DFT results

[r2SCAN] Th2Pa2O9 in P-3m1, (01-12) surface: E_surf = 1.03 J m⁻²
[HSE06] LiO3 in Imm2, no. 44: computed direct gap Eg^dir = 3.36 eV